Computed values

AgZn$_2$GaO$_4$ (space group I$\bar{4}$2m), pressurized to 4 GPa / r²SCAN / theoretical band gap 0.44 eV
In7P5As2 (space group I-4m2), +4.5% biaxial strain in the (100) plane / GGA-PBEsol / energy relative to the unstrained cell 38.20 meV/atom / mean in-plane stress, positive in tension 4.943 GPa
EuNiCu$_2$ (space group R3m) / PET-OMat-S (machine-learned potential) / elastic constant C44 16.57 GPa / Poisson's ratio (Hill average) 0.298 / longitudinal speed of sound in a polycrystal 3.670 km/s / transverse speed of sound in a polycrystal 1.969 km/s / elastic Debye temperature 248.5 K
ZrNb$_5$C$_4$ (space group P3m1) / PET-OMAD-S (machine-learned potential) / energy of formation -0.48 eV per atom
MoCo$_2$PtSi$_5$ (space group Cm) / MACE-MPA-0 (machine-learned potential) / shear modulus (Hill average) 48.56 GPa / Young's modulus (Hill average) 133.3 GPa / Poisson's ratio (Hill average) 0.373 / longitudinal speed of sound in a polycrystal 5.866 km/s / transverse speed of sound in a polycrystal 2.643 km/s / elastic Debye temperature 363.2 K
YPdGa (space group P$\bar{6}$2m) / PET-MAD-S 1.6 (machine-learned potential) / shear modulus (Hill average) 32.03 GPa / Young's modulus (Hill average) 86.03 GPa / elastic constant C11 128.5 GPa / elastic constant C12 61.41 GPa / elastic constant C13 83.48 GPa / elastic constant C33 109.1 GPa
3R-ScCuO$_2$, under biaxial strain of +3% in the (0001) plane / GGA-PBEsol (remark: doubtful) / hole mass (harmonic mean over directions) 0.948 m_e
Rb2MgHgF6 (space group Fm-3m) / GGA-PBEsol / mean electron mass 0.56 electron masses